According to rSCAN, Nb5S6Ta in P-31m (remark: doubtful: it includes the strain energy of another functional's geometry) has an energy of mixing from NbS and TaS in the P63/mmc structure of -0.310 meV/atom.